{"compound": "CePrH6", "space_group": "P4/mmm", "method": "DFT (PBE)", "a [angstrom]": 3.828, "lattice constant c [angstrom]": 5.403, "density ρ [g/cm^3]": 6.021, "average distance from each atom to its closest neighbor [angstrom]": 2.337, "average distance d_avg from Ce to the 8 nearest atoms [angstrom]": 2.331}
{"compound": "GaAl3O6", "space_group": "R3", "system": "point defect Zr_Al (site 3 of 3), site fraction 1/12", "method": "DFT-LDA", "a [angstrom]": 4.862, "lattice constant c [angstrom]": 13.07, "mean dopant–neighbour distance over the 6 closest atoms [angstrom]": 2.106, "lattice volume change on a per-atom basis [%]": 3.303}
{"compound": "InGaO3", "space_group": "R32", "system": "point defect Sn_In, site fraction 1/8", "method": "DFT (PBEsol)", "a [angstrom]": 5.297, "lattice constant c [angstrom]": 13.97, "mean dopant–neighbour distance over the 6 closest atoms [angstrom]": 2.112, "lattice volume change on a per-atom basis [%]": 0.914}
{"compound": "NiTi2", "space_group": "Fm-3m", "system": "point defect Mn_Ni, site fraction 1/8", "method": "DFT (PBEsol)", "a [angstrom]": 5.767, "mean dopant–neighbour distance over the 8 closest atoms [angstrom]": 2.454, "lattice volume change on a per-atom basis [%]": -0.051}